Relaxed structures from a DFT study of interstitial O near the interface of amorphous Al2O3 on monolayer MoS2

They can include metastable forms and reference structures, such as a clean host or a free molecule. Learned potentials proposed many of the starting structures, and made any amorphous part.

A periodic cell (Al60H8Mo16O95S32), relaxed in r2SCAN+rVV10:
211
Lattice="12.6898 0 0 0 10.9897 0 0 0 19.6064" pbc="T T T"
S 3.693 1.625 1.541
S 6.867 1.622 1.546
S 5.278 4.363 1.542
S 8.452 4.366 1.547
S 11.63 4.366 1.55
S 0.521 7.114 1.527
S 3.702 7.106 1.531
S 6.867 7.113 1.546
S 10.028 7.124 1.545
S 2.118 9.858 1.546
S 5.286 9.861 1.54
S 8.45 9.864 1.55
S 0.492 1.639 1.627
S 10.034 1.621 1.558
S 2.098 4.367 1.571
S 11.589 9.863 1.565
Mo 2.113 0.708 3.103
Mo 5.279 0.705 3.099
Mo 8.446 0.704 3.111
Mo 11.608 0.698 3.128
Mo 0.517 3.474 3.147
Mo 3.694 3.452 3.11
Mo 6.864 3.452 3.107
Mo 10.04 3.459 3.111
Mo 2.111 6.207 3.096
Mo 5.279 6.191 3.099
Mo 8.451 6.196 3.102
Mo 11.625 6.207 3.09
Mo 0.506 8.942 3.087
Mo 3.708 8.933 3.092
Mo 6.869 8.948 3.105
Mo 10.027 8.949 3.12
S 2.103 9.838 4.612
S 0.52 1.618 4.682
S 3.697 1.614 4.654
S 6.858 1.62 4.667
S 10.028 1.627 4.671
S 2.119 4.392 4.677
S 5.279 4.364 4.667
S 8.45 4.366 4.668
S 11.614 4.404 4.66
S 0.521 7.12 4.652
S 3.699 7.11 4.657
S 6.861 7.113 4.659
S 10.04 7.114 4.658
S 5.279 9.863 4.658
S 8.443 9.865 4.678
S 11.625 9.852 4.672
H 2.118 10.665 6.556
H 8.353 6.815 6.714
H 9.186 2.359 7.273
H 3.228 2.264 7.35
O 2.236 2.568 7.364
O 11.333 3.494 7.388
O 2.342 10.864 7.479
O 10.542 9.133 7.606
O 11.628 6.581 7.661
O 8.526 6.774 7.666
O 12.35 0.622 7.815
O 4.638 1.963 7.812
O 0.769 8.889 7.841
O 9.463 1.738 7.958
O 6.625 4.451 8.009
O 1.029 5.307 8.046
O 3.823 4.712 8.086
Al 11.961 4.903 8.117
O 2.715 7.458 8.075
Al 10.191 7.543 8.143
Al 1.34 1.251 8.222
Al 11.998 9.846 8.169
Al 11.318 2.023 8.272
Al 0.76 7.127 8.261
Al 2.621 9.244 8.344
Al 5.207 3.534 8.418
Al 2.146 4.013 8.444
O 4.593 9.779 8.363
O 5.6 7.04 8.516
Al 7.107 5.993 8.565
Al 5.055 0.513 8.717
Al 3.937 6.365 8.673
O 6.71 1.04 9.148
O 0.506 2.739 9.207
Al 5.655 8.652 9.296
Al 8.412 1.401 9.359
O 2.229 0.981 9.728
O 7.232 9.113 9.744
O 11.544 4.861 9.859
O 10.077 7.238 9.856
O 0.222 7.333 9.973
O 11.973 9.914 9.957
O 9.303 0.072 10.113
O 11.018 1.86 10.066
O 2.591 3.78 10.149
O 2.487 9.24 10.143
O 5.183 3.351 10.217
O 7.588 6.113 10.269
O 4.713 0.434 10.533
O 3.653 6.246 10.45
O 7.963 2.566 10.61
Al 1.665 2.393 10.669
Al 11.731 3.346 10.72
Al 11.032 0.182 10.761
Al 11.498 6.472 10.751
Al 6.125 1.866 10.865
O 4.915 8.56 10.91
Al 0.547 8.876 10.932
Al 8.144 10.014 10.889
Al 2.917 10.908 10.97
Al 3.938 4.528 11.089
Al 8.87 7.15 11.233
O 0.265 0.702 11.542
Al 3.358 7.771 11.462
O 1.134 10.524 11.628
Al 6.786 5.622 11.746
O 6.973 0.098 11.805
O 9.103 8.847 11.776
Al 5.482 10.023 11.842
O 0.424 3.122 11.864
Al 8.773 3.132 12.036
O 10.488 3.564 12.031
O 10.168 6.247 12.073
O 1.688 7.932 12.147
O 2.581 1.732 12.212
O 12.515 5.675 12.238
O 5.266 4.986 12.261
O 11.923 8.333 12.252
O 3.767 10.228 12.47
O 10.627 10.823 12.488
O 5.877 2.254 12.633
O 2.799 4.451 12.616
O 7.655 4.334 12.665
O 7.671 6.833 12.681
Al 10.448 9.084 12.952
Al 0.802 1.602 13.054
Al 0.945 4.447 13.107
Al 10.873 4.977 13.089
Al 0.399 7.175 13.122
O 8.782 1.783 13.156
O 3.948 7.224 13.234
O 6.151 9.114 13.251
Al 3.189 2.774 13.634
Al 10.299 1.058 13.696
Al 7.072 1.313 13.665
Al 6.053 3.865 13.679
Al 3.317 5.708 13.947
Al 3.128 10.878 13.932
O 1.431 0.194 14.04
O 11.962 1.61 14.098
Al 8.059 5.803 14.074
O 1.48 5.917 14.148
O 1.46 2.947 14.192
Al 4.838 8.42 14.179
O 12.117 4.381 14.31
O 9.573 4.853 14.309
O 9.431 8.706 14.442
O 4.311 3.955 14.453
O 3.791 1.356 14.652
O 12.029 7.203 14.666
O 6.87 2.69 14.83
O 6.516 5.317 14.782
Al 7.417 9.196 14.763
O 6.913 10.973 14.812
O 3.616 9.543 14.993
O 11.698 9.814 14.976
Al 0.213 0.024 15.244
O 9.743 0.487 15.217
Al 12.509 2.901 15.434
O 5.969 8.281 15.516
Al 0.012 5.7 15.66
O 8.42 6.645 15.688
Al 10.097 7.179 15.737
O 3.605 5.97 15.757
Al 9.85 4.412 16.038
Al 12.494 8.43 16.014
Al 10.001 9.844 16.015
O 10.741 2.885 16.24
Al 4.371 4.426 16.213
O 1.089 9.693 16.344
O 0.41 1.391 16.358
Al 4.063 1.515 16.414
O 10.962 5.724 16.395
O 8.209 9.679 16.419
O 0.616 4.186 16.504
Al 6.985 2.829 16.604
Al 7.051 5.587 16.576
O 0.928 7.06 16.608
Al 2.841 9.603 16.569
Al 7.039 0.085 16.66
Al 9.815 1.45 16.688
O 3.311 3.09 16.776
O 8.286 4.21 16.797
O 10.839 8.389 16.778
O 5.714 1.391 16.902
O 5.854 4.167 17.023
Al 2.611 6.691 17.087
O 2.979 0.294 17.217
O 8.13 1.506 17.15
Al 5.533 8.137 17.211
O 3.604 8.205 17.361
O 10.544 0.053 17.482
Al 1.942 3.893 17.607
Al 1.336 0.871 17.743
O 6.298 6.713 17.688
O 5.919 9.854 17.698
H 11.28 10.927 18.107
O 2.63 5.355 18.166
H 5.425 10.29 18.402
O 1.538 2.452 18.593
O 0.365 10.916 18.808
H 0.503 9.977 18.938
H 1.07 2.469 19.448

A periodic cell (Al60H8Mo16O95S32, charge +1, net moment 1 μB), relaxed in r2SCAN+rVV10:
211
Lattice="12.6898 0 0 0 10.9897 0 0 0 19.6064" pbc="T T T"
S 3.727 1.499 1.549
S 0.55 6.986 1.535
S 3.738 6.981 1.536
S 2.148 9.735 1.549
S 5.321 9.738 1.548
S 0.529 1.512 1.637
S 6.903 1.499 1.56
S 10.069 1.496 1.573
S 2.134 4.24 1.578
S 5.314 4.239 1.554
S 8.485 4.241 1.565
S 11.661 4.24 1.562
S 6.902 6.988 1.558
S 10.061 6.997 1.559
S 8.484 9.742 1.563
S 11.623 9.739 1.575
Mo 2.147 0.579 3.109
Mo 5.311 0.582 3.107
Mo 8.479 0.58 3.123
Mo 11.644 0.571 3.139
Mo 3.729 3.328 3.117
Mo 6.896 3.329 3.119
Mo 10.073 3.333 3.125
Mo 2.146 6.083 3.096
Mo 5.312 6.069 3.108
Mo 8.483 6.072 3.115
Mo 11.656 6.08 3.104
Mo 0.54 8.816 3.089
Mo 3.74 8.809 3.094
Mo 6.9 8.824 3.111
Mo 10.06 8.823 3.129
Mo 0.552 3.349 3.155
S 2.139 9.705 4.612
S 0.559 1.493 4.683
S 3.731 1.49 4.658
S 6.889 1.496 4.675
S 10.064 1.498 4.68
S 5.311 4.243 4.673
S 8.48 4.244 4.678
S 2.157 4.274 4.671
S 11.649 4.271 4.66
S 0.56 6.995 4.651
S 3.732 6.988 4.66
S 6.893 6.992 4.666
S 10.071 6.99 4.666
S 5.309 9.738 4.661
S 8.475 9.738 4.683
S 11.66 9.72 4.676
H 1.879 10.631 6.553
H 8.285 7.069 6.773
H 3.276 2.377 7.256
H 9.237 2.508 7.303
O 2.298 2.673 7.27
O 11.334 3.632 7.35
O 2.295 10.94 7.369
O 11.629 6.658 7.632
O 10.534 9.214 7.627
O 4.744 2.076 7.741
O 8.497 6.958 7.711
O 12.364 0.709 7.806
O 0.75 8.967 7.783
O 9.526 1.856 7.952
O 6.642 4.599 7.993
O 1.061 5.4 8
Al 1.392 1.354 8.142
O 3.839 4.819 8.064
Al 11.986 5 8.145
Al 0.774 7.209 8.216
O 2.73 7.626 8.244
Al 10.219 7.614 8.174
Al 11.996 9.946 8.174
Al 11.402 2.173 8.28
Al 5.24 3.65 8.386
Al 2.162 4.082 8.421
Al 2.543 9.432 8.413
O 4.537 9.953 8.395
O 5.6 7.183 8.542
Al 7.102 6.124 8.596
Al 5.169 0.665 8.692
Al 3.941 6.449 8.715
O 0.528 2.811 9.047
O 6.828 1.188 9.152
Al 5.497 8.773 9.337
Al 8.547 1.536 9.411
O 2.376 1.172 9.608
O 11.559 4.957 9.885
O 10.077 7.284 9.876
O 0.223 7.366 9.899
O 10.992 2.042 10.048
O 12.025 9.97 9.959
O 9.381 0.164 10.14
O 2.574 3.823 10.127
O 5.224 3.435 10.181
O 6.846 9.459 10.174
O 2.164 9.712 10.167
O 7.561 6.238 10.307
O 4.847 0.582 10.498
O 3.707 6.205 10.473
Al 1.556 2.427 10.588
O 8.039 2.649 10.714
Al 11.292 0.365 10.808
Al 11.656 3.486 10.823
Al 11.521 6.589 10.814
Al 0.593 8.875 10.807
Al 3.091 0.211 10.929
Al 6.198 1.993 10.868
O 4.634 8.619 10.865
Al 8.196 10.216 10.994
Al 3.954 4.504 11.086
Al 8.878 7.194 11.267
O 0.28 0.902 11.383
Al 3.394 7.593 11.582
O 9.076 8.902 11.724
Al 5.591 10.037 11.699
O 0.452 3.289 11.814
Al 6.817 5.672 11.798
O 7.044 0.268 11.971
O 1.714 7.92 11.991
O 2.631 1.778 12.108
O 10.161 6.317 12.123
O 11.901 8.312 12.107
Al 8.82 3.177 12.179
O 10.501 3.669 12.153
O 5.299 5.019 12.273
O 12.524 5.764 12.281
O 3.867 10.405 12.409
O 10.669 10.864 12.464
O 5.86 2.368 12.624
O 2.831 4.49 12.627
O 7.702 4.404 12.742
O 7.694 6.889 12.739
Al 0.811 1.622 12.896
Al 10.441 9.122 12.857
Al 0.968 4.505 13.087
Al 0.425 7.295 13.141
Al 10.929 5.119 13.189
O 6.148 9.124 13.161
O 8.845 1.825 13.328
O 3.948 7.201 13.293
Al 7.039 1.331 13.62
Al 3.216 2.796 13.598
Al 10.353 1.03 13.729
Al 6.067 3.924 13.698
O 1.494 0.233 13.876
Al 3.194 10.923 13.89
Al 3.315 5.686 14.021
O 12.034 1.573 14.051
O 1.484 2.944 14.126
Al 8.115 5.861 14.13
Al 4.847 8.47 14.132
O 1.483 5.964 14.164
O 12.155 4.356 14.335
O 0.725 8.769 14.251
O 9.637 4.921 14.416
O 9.367 8.974 14.362
O 12.136 9.563 14.439
O 4.32 3.995 14.47
O 3.81 1.397 14.653
O 11.776 6.96 14.679
Al 7.419 9.228 14.66
O 6.918 0.005 14.79
O 6.838 2.712 14.82
O 6.568 5.368 14.836
O 3.605 9.562 14.949
Al 0.262 0.081 15.079
O 10.217 0.294 15.317
Al 12.587 2.873 15.383
O 5.975 8.303 15.453
Al 0.019 5.615 15.687
O 8.526 6.74 15.722
O 3.604 5.941 15.826
Al 10.276 7.002 15.793
Al 12.652 8.365 15.913
Al 9.904 4.337 16.11
Al 9.786 9.731 16.119
O 10.781 2.804 16.229
Al 4.42 4.417 16.237
O 0.413 1.351 16.295
Al 4.075 1.526 16.421
O 0.681 4.125 16.491
Al 2.818 9.607 16.524
O 8.085 9.662 16.452
O 1.024 9.823 16.463
Al 6.984 0.108 16.625
Al 7.025 2.848 16.577
Al 7.094 5.616 16.611
O 11.025 5.6 16.615
O 0.935 7.021 16.592
O 10.953 8.47 16.595
Al 9.915 1.358 16.736
O 3.363 3.1 16.822
O 8.318 4.221 16.828
O 5.732 1.428 16.919
O 8.188 1.481 16.984
O 5.903 4.188 17.053
Al 2.61 6.66 17.133
Al 5.528 8.165 17.148
O 3.005 0.281 17.191
O 3.575 8.207 17.326
Al 1.962 3.841 17.643
O 5.837 9.89 17.649
Al 1.293 0.727 17.673
O 6.318 6.769 17.678
O 10.327 10.945 17.737
O 2.554 5.341 18.24
H 11.16 10.824 18.218
H 5.256 10.339 18.271
O 1.524 2.341 18.542
H 0.351 9.931 18.82
O 0.365 10.889 18.886
H 1.047 2.345 19.388

A periodic cell (Al60H8Mo16O95S32, charge +1, net moment 1 μB), relaxed in r2SCAN+rVV10:
211
Lattice="12.6898 0 0 0 10.9897 0 0 0 19.6064" pbc="T T T"
S 3.682 1.61 1.55
S 0.509 7.101 1.537
S 3.691 7.09 1.54
S 5.276 9.847 1.548
S 0.48 1.619 1.631
S 6.856 1.607 1.554
S 10.023 1.606 1.567
S 5.267 4.348 1.55
S 2.087 4.351 1.577
S 8.44 4.351 1.555
S 11.618 4.353 1.557
S 6.856 7.097 1.555
S 10.016 7.109 1.554
S 2.105 9.843 1.557
S 8.439 9.849 1.558
S 11.577 9.848 1.577
Mo 2.101 0.694 3.113
Mo 5.267 0.69 3.108
Mo 8.434 0.688 3.119
Mo 11.596 0.683 3.138
Mo 3.683 3.437 3.117
Mo 6.853 3.437 3.115
Mo 10.028 3.445 3.118
Mo 2.1 6.192 3.103
Mo 5.268 6.176 3.11
Mo 8.44 6.181 3.111
Mo 11.613 6.193 3.099
Mo 0.495 8.927 3.101
Mo 3.697 8.917 3.1
Mo 6.858 8.933 3.113
Mo 10.014 8.933 3.129
Mo 0.506 3.458 3.15
S 2.096 9.822 4.626
S 0.508 1.605 4.689
S 3.685 1.601 4.663
S 6.846 1.606 4.675
S 10.015 1.614 4.679
S 5.268 4.348 4.674
S 2.107 4.376 4.681
S 8.438 4.352 4.677
S 11.604 4.388 4.665
S 0.51 7.103 4.661
S 3.687 7.096 4.666
S 6.852 7.098 4.668
S 10.027 7.098 4.668
S 5.267 9.847 4.665
S 8.431 9.849 4.686
S 11.613 9.837 4.682
H 2.063 10.803 6.541
H 8.284 6.978 6.762
H 9.065 2.212 7.199
H 3.171 2.31 7.365
O 2.182 2.628 7.403
O 11.308 3.476 7.401
O 2.257 10.95 7.48
O 10.498 9.152 7.633
O 11.594 6.576 7.672
O 8.483 6.885 7.707
O 12.303 0.642 7.821
O 4.601 2.042 7.792
O 0.718 8.89 7.784
O 9.39 1.692 7.944
O 6.63 4.53 8.049
O 3.854 4.803 8.044
O 1.011 5.33 8.01
Al 11.941 4.891 8.109
Al 11.968 9.864 8.146
Al 11.206 1.993 8.24
Al 0.721 7.137 8.233
O 2.694 7.531 8.181
Al 10.181 7.557 8.171
Al 1.268 1.321 8.267
Al 2.512 9.331 8.318
Al 5.217 3.593 8.401
Al 2.208 4.119 8.388
O 4.514 9.86 8.367
Al 7.102 6.069 8.609
O 5.6 7.139 8.565
Al 5.028 0.591 8.682
Al 3.944 6.429 8.706
O 6.677 1.088 9.114
O 0.428 2.739 9.301
Al 8.363 1.39 9.37
Al 5.487 8.727 9.355
O 2.199 1.066 9.763
O 11.525 4.834 9.852
O 10.078 7.256 9.889
O 11.948 9.915 9.948
O 10.939 1.797 10.048
O 0.206 7.309 9.951
O 9.188 0.008 10.111
O 2.605 3.868 10.099
O 2.237 9.508 10.087
O 5.178 3.382 10.201
O 6.827 9.352 10.249
O 7.582 6.219 10.31
O 4.733 0.509 10.5
O 3.68 6.201 10.472
O 7.943 2.551 10.637
Al 10.898 0.113 10.718
Al 1.708 2.51 10.654
Al 11.75 3.28 10.665
Al 11.497 6.425 10.74
Al 6.091 1.911 10.886
O 4.608 8.583 10.883
Al 0.531 8.831 10.878
Al 3.007 0.041 10.978
Al 3.984 4.516 11.098
Al 8.122 10.085 11.14
Al 8.924 7.172 11.315
O 0.208 0.579 11.638
Al 3.375 7.57 11.612
Al 5.541 9.958 11.747
O 1.044 10.516 11.678
Al 6.825 5.648 11.784
O 0.438 3.087 11.868
O 9.152 8.869 11.857
O 6.953 0.219 11.986
Al 8.786 3.125 12.048
O 10.516 3.518 12.017
O 10.208 6.21 12.08
O 1.706 7.913 12.104
O 2.593 1.738 12.17
O 12.553 5.649 12.22
O 5.296 5.019 12.272
O 11.963 8.344 12.256
O 3.833 10.327 12.456
O 10.582 10.857 12.47
O 5.771 2.318 12.648
O 2.839 4.419 12.605
O 7.673 4.331 12.67
O 7.731 6.828 12.74
Al 0.856 1.645 13.063
Al 0.975 4.432 13.11
Al 10.903 4.929 13.086
Al 0.413 7.147 13.105
Al 10.56 9.135 13.085
O 8.769 1.806 13.194
O 6.165 9.05 13.185
O 3.961 7.165 13.305
Al 7.016 1.284 13.638
Al 3.262 2.761 13.621
Al 10.296 1.095 13.693
Al 6.061 3.874 13.699
Al 3.191 10.875 13.944
O 1.476 0.183 13.978
Al 3.341 5.641 14.021
O 11.995 1.589 14.067
Al 8.094 5.77 14.111
O 1.512 5.895 14.137
O 1.517 2.941 14.187
Al 4.875 8.41 14.175
O 12.15 4.345 14.304
O 9.606 4.816 14.313
O 4.311 3.978 14.487
O 9.421 8.688 14.482
O 12.04 7.147 14.642
O 3.813 1.359 14.67
O 6.839 2.66 14.826
O 6.54 5.301 14.801
Al 7.448 9.171 14.771
O 11.721 9.744 14.785
O 6.905 10.936 14.812
O 3.649 9.522 14.978
O 9.792 0.451 15.206
Al 0.219 10.967 15.157
Al 12.52 2.866 15.442
O 5.999 8.263 15.505
Al 0.024 5.662 15.667
O 8.451 6.6 15.726
O 3.606 5.941 15.813
Al 10.115 7.15 15.757
Al 9.866 4.384 16.049
Al 12.521 8.388 15.957
Al 9.973 9.819 16.035
O 10.758 2.851 16.227
O 1.093 9.653 16.222
O 0.407 1.328 16.31
Al 4.376 4.404 16.274
Al 4.066 1.494 16.442
O 10.983 5.696 16.405
O 8.206 9.661 16.44
O 0.629 4.147 16.503
Al 2.835 9.573 16.541
Al 6.994 2.795 16.599
Al 7.064 5.552 16.6
O 0.933 7.027 16.596
Al 7.029 0.059 16.663
Al 9.831 1.414 16.684
O 10.887 8.394 16.736
O 3.319 3.066 16.816
O 8.3 4.169 16.796
O 5.718 1.366 16.918
O 5.874 4.135 17.043
O 8.143 1.471 17.128
Al 2.604 6.669 17.122
O 2.96 0.26 17.197
Al 5.532 8.115 17.201
O 3.596 8.189 17.353
O 10.559 0.007 17.465
Al 1.937 3.867 17.635
Al 1.318 0.839 17.718
O 6.289 6.688 17.682
O 5.906 9.827 17.69
H 11.3 10.843 18.081
O 2.609 5.332 18.201
H 5.433 10.248 18.418
O 1.505 2.411 18.581
O 0.32 10.843 18.707
H 0.592 10.057 19.182
H 1.036 2.409 19.438

A periodic cell (Al60H8Mo16O95S32, charge -1, net moment 1 μB), relaxed in r2SCAN+rVV10:
211
Lattice="12.6898 0 0 0 10.9897 0 0 0 19.6064" pbc="T T T"
S 3.657 1.497 1.494
S 6.83 1.496 1.503
S 9.998 1.495 1.513
S 2.061 4.236 1.516
S 5.242 4.239 1.497
S 8.414 4.242 1.505
S 11.591 4.24 1.5
S 0.482 6.988 1.476
S 3.667 6.983 1.484
S 6.83 6.989 1.505
S 9.99 6.999 1.501
S 2.081 9.735 1.496
S 5.248 9.735 1.5
S 8.413 9.74 1.508
S 11.554 9.74 1.516
S 0.457 1.512 1.576
Mo 2.074 6.08 3.04
Mo 11.587 6.08 3.043
Mo 0.471 8.817 3.035
Mo 3.668 8.809 3.048
Mo 2.075 0.581 3.055
Mo 5.241 0.58 3.056
Mo 8.409 0.58 3.068
Mo 11.574 0.573 3.082
Mo 0.48 3.347 3.094
Mo 3.656 3.326 3.061
Mo 6.826 3.327 3.063
Mo 10.003 3.333 3.064
Mo 5.242 6.068 3.056
Mo 8.413 6.072 3.06
Mo 6.831 8.823 3.063
Mo 9.992 8.825 3.075
S 0.487 1.495 4.633
S 3.66 1.49 4.608
S 6.82 1.496 4.622
S 9.995 1.502 4.627
S 5.24 4.239 4.621
S 8.413 4.241 4.623
S 2.081 4.271 4.62
S 11.579 4.273 4.608
S 0.487 6.994 4.598
S 3.656 6.984 4.61
S 6.824 6.988 4.618
S 10.005 6.988 4.614
S 2.063 9.71 4.566
S 5.239 9.738 4.615
S 8.408 9.74 4.633
S 11.592 9.725 4.625
H 1.908 10.615 6.522
H 8.377 6.871 6.76
H 3.269 2.353 7.256
H 9.209 2.492 7.299
O 2.29 2.655 7.252
O 11.299 3.627 7.364
O 2.289 10.917 7.359
O 10.526 9.189 7.628
O 11.646 6.654 7.677
O 8.538 6.851 7.714
O 12.346 0.691 7.805
O 4.707 2.041 7.783
O 0.736 8.943 7.799
O 9.485 1.828 7.941
O 6.633 4.556 8.049
O 1.06 5.388 8.003
Al 1.38 1.338 8.133
O 3.838 4.799 8.072
Al 11.987 4.98 8.149
O 2.723 7.605 8.247
Al 10.214 7.596 8.196
Al 11.983 9.927 8.17
Al 11.379 2.16 8.274
Al 0.775 7.195 8.256
Al 5.221 3.613 8.426
Al 2.157 4.063 8.406
Al 2.543 9.413 8.411
O 4.522 9.915 8.435
O 5.6 7.14 8.528
Al 7.11 6.094 8.621
Al 3.947 6.436 8.713
Al 5.083 0.632 8.764
O 0.525 2.798 9.024
O 6.755 1.134 9.197
Al 5.627 8.763 9.296
Al 8.489 1.503 9.393
O 2.37 1.156 9.593
O 7.192 9.255 9.733
O 11.589 4.944 9.894
O 10.125 7.264 9.899
O 10.97 2.044 10.033
O 0.283 7.353 9.976
O 11.979 9.95 9.96
O 9.356 0.172 10.148
O 2.563 3.828 10.11
O 2.113 9.704 10.135
O 5.18 3.365 10.213
O 7.596 6.205 10.323
O 3.713 6.221 10.481
O 4.768 0.51 10.602
Al 1.558 2.428 10.58
O 8.002 2.664 10.652
Al 11.209 0.352 10.791
Al 11.647 3.467 10.823
Al 11.559 6.544 10.839
Al 0.557 8.903 10.831
Al 6.195 1.938 10.894
O 4.846 8.615 10.878
Al 8.159 10.111 10.887
Al 2.988 0.19 10.985
Al 3.938 4.483 11.108
O 0.232 0.9 11.326
Al 8.911 7.204 11.281
Al 3.53 7.632 11.572
O 9.124 8.908 11.721
O 0.437 3.27 11.791
Al 6.829 5.673 11.814
O 6.963 0.141 11.869
Al 5.374 10.104 11.9
O 2.572 1.725 12.064
Al 8.801 3.195 12.107
O 10.484 3.697 12.129
O 10.208 6.339 12.147
O 1.852 8.134 12.095
O 12.004 8.399 12.226
O 5.314 4.992 12.258
O 12.583 5.787 12.295
O 3.577 10.162 12.403
O 10.666 10.882 12.456
O 5.92 2.32 12.644
O 2.836 4.436 12.602
O 7.705 4.4 12.737
O 7.71 6.889 12.751
Al 0.799 1.52 12.888
Al 10.467 9.162 12.924
Al 0.993 4.435 13.095
O 8.796 1.811 13.175
Al 10.954 5.122 13.215
O 6.096 9.141 13.232
O 4.003 7.139 13.273
Al 0.47 7.276 13.269
Al 2.305 9.508 13.534
Al 3.227 2.584 13.639
Al 10.3 1.057 13.702
Al 7.077 1.319 13.665
Al 6.08 3.893 13.715
O 1.328 10.987 13.731
O 11.985 1.57 14.037
Al 3.339 5.599 14.004
O 1.477 2.836 14.094
Al 8.138 5.85 14.142
O 1.519 5.824 14.192
Al 4.895 8.366 14.223
O 12.167 4.323 14.324
O 9.305 8.932 14.325
O 4.327 3.945 14.449
O 9.639 4.879 14.408
O 1.136 8.458 14.403
O 3.863 1.321 14.653
O 11.783 6.942 14.68
Al 7.48 9.213 14.708
O 6.582 5.351 14.831
O 6.954 10.966 14.83
O 6.896 2.696 14.853
O 3.545 9.324 14.879
O 11.652 9.799 14.89
Al 0.189 0.019 15.058
O 9.748 0.477 15.22
Al 12.585 2.828 15.37
O 6.056 8.264 15.515
Al 0.048 5.596 15.717
O 8.547 6.685 15.749
O 3.648 5.915 15.803
Al 12.653 8.419 15.794
Al 10.294 6.973 15.9
Al 10.041 9.782 15.931
Al 9.904 4.308 16.104
O 0.464 1.316 16.229
O 10.787 2.792 16.239
Al 4.401 4.357 16.232
Al 4.091 1.435 16.355
O 8.232 9.701 16.443
O 0.691 4.072 16.48
Al 2.856 9.55 16.466
O 1.079 9.846 16.486
Al 7.009 2.813 16.629
O 11.045 5.535 16.622
Al 7.103 5.582 16.615
O 0.913 6.992 16.625
Al 7.042 0.088 16.686
Al 9.842 1.383 16.703
O 10.942 8.369 16.703
O 3.385 3.025 16.816
O 8.322 4.191 16.84
O 5.746 1.381 16.925
O 5.896 4.171 17.049
Al 2.601 6.623 17.094
O 3.085 0.188 17.2
O 8.159 1.491 17.181
Al 5.542 8.118 17.197
O 3.618 8.162 17.337
O 10.558 10.976 17.489
Al 1.325 0.585 17.574
Al 1.978 3.752 17.616
O 6.36 6.732 17.718
O 5.924 9.841 17.692
H 11.324 10.89 18.079
O 2.589 5.269 18.179
H 5.277 10.326 18.218
O 1.548 2.232 18.489
H 0.293 9.897 18.769
O 0.362 10.853 18.855
H 0.973 2.225 19.269
